Computed values

PET-OMat-S (machine-learned potential) run on Y3Au3SeS5 in No. 146 (remark: doubtful: the cell and its end members may not have kept one structure) finished: energy of mixing from AuYS2 and AuYSe2 in the P3m1 structure = -14.51 meV/atom